Calculations on Sc3MgZr4VTc15 [P3m1] with DFT (PBEsol) yield a total magnetic moment per atom of 0.0 μB/atom.